{"compound": "loss of N(CH3)2 from surface-bound Al(CH2CHCH2)(N(CH3)2), giving Al(CH2CHCH2)* + N(CH3)2*, on Al/Co-terminated CoAl(110)", "method": "rev-vdW-DF2", "remark": "this method missed its lab check", "activation barrier from the adsorbed reactant [eV]": 0.91}
{"compound": "surface decomposition of CH2CC* to CHCC* + H* on the Si termination of TaSi2(10-12)", "method": "r2SCAN+rVV10//rev-vdW-DF2", "remark": "the same calculation in rev-vdW-DF2 missed its lab check", "activation barrier from the adsorbed reactant [eV]": 0.80}